Calculated properties

Q: What does r2SCAN+rVV10 give for an isolated Rh adatom on 2 ML of pseudomorphic Rh on Cu(111) (remark: the adatom is partly embedded, or the surface buckles under it; the slab's magnetism may be an artefact; the added element's arrangement is assumed)?
A: The distance to the nearest Rh atom (at its lowest site) is 2.52 Å, the height above the clean surface's outermost atom (at its lowest site) is 1.64 Å, the Bader charge (at its lowest site) is -0.03 e and the magnitude of its Hirshfeld spin moment (at its lowest site) is 0.59 μB.

Q: What does PBEsol give for a Pd monomer on Rh(111)?
A: The distance to the nearest Rh atom (at the easiest hop's saddle) is 2.49 Å, the height above the clean surface's outermost atom (at the easiest hop's saddle) is 2.04 Å, the Bader charge (at the easiest hop's saddle) is -0.02 e and the magnitude of its Hirshfeld spin moment (at the easiest hop's saddle) is 0.00 μB.